First-principles data

Within r2SCAN + spin-orbit coupling, hexagonal NiPdSi in #189 (after r2SCAN structural relaxation) is found to have a Fermi velocity averaged over the Fermi surface of 5.48 ×10⁵ m/s.

rhombohedral NaLi5Sn4 in #160 (after r2SCAN structural relaxation) was studied in hybrid DFT (HSE06), where its Fermi velocity averaged over the Fermi surface equals 6.14 ×10⁵ m/s.

hexagonal LaPdHg in #189 (after r2SCAN structural relaxation) was studied in DFT-PBEsol, where its Fermi velocity averaged over the Fermi surface equals 4.05 ×10⁵ m/s.

Within r2SCAN + spin-orbit coupling, LiRuGa2 in Fm-3m (r2SCAN structure) is found to have a Fermi velocity averaged over the Fermi surface of 7.99 ×10⁵ m/s.

Within hybrid DFT (HSE06), MAX-phase Ti2GeC (after r2SCAN structural relaxation) is found to have a Fermi velocity averaged over the Fermi surface of 6.79 ×10⁵ m/s.

hexagonal Nb5N6 in #193 (after r2SCAN structural relaxation) was studied in DFT (r2SCAN), where its Fermi velocity averaged over the Fermi surface equals 2.93 ×10⁵ m/s.

hexagonal YCuAl in #189 (after r2SCAN structural relaxation) was studied in hybrid DFT (HSE06), where its Fermi velocity averaged over the Fermi surface equals 5.17 ×10⁵ m/s.

Within LAK, L12 ScPt3 in Pm-3m (r2SCAN structure) is found to have a Fermi velocity averaged over the Fermi surface of 5.17 ×10⁵ m/s.